Simulation summary

compound	case	theory	remark	Si 2p BE shift vs. the same atom without the defect [eV]	initial-state component of the Si 2p CLS vs. the same atom in the defect-free cell [eV]	final-state component of the Si 2p CLS vs. the same atom in the defect-free cell [eV]
SiO2/Si(001)	Si atom (bonded to 1 H at 1.50 Å, 1 O at 1.73 Å and 3 Si at 2.35 to 2.53 Å; bonded to the added H; 0.6 Å into the Si from the interface) at a regular Si-Si bond with added H (charge -1; 0.3 Å into the amorphous SiO2 from the interface) in a stack	PBEsol ΔSCF on HSE06 geometries	atoms' shifts narrowly missed their lab check; one small model of the interface; the passivant doesn't stay bonded at the defect; the frozen core made Si's shifts 12% too large in test molecules	-0.81	-0.82	0.01